Task: estimate the ωB97X-D3(BJ) result for the abstraction YCl3(g) + CH3(g) → YCl2(g) + CH3Cl(g).
Answer: Y–Cl interatomic distance for the bond that reacts in the first reactant 2.43 Å, Mayer's bond order for the reacting yttrium-chlorine bond in the first-listed reactant 1.02 and first reactant's Hirshfeld charge on yttrium 0.87 e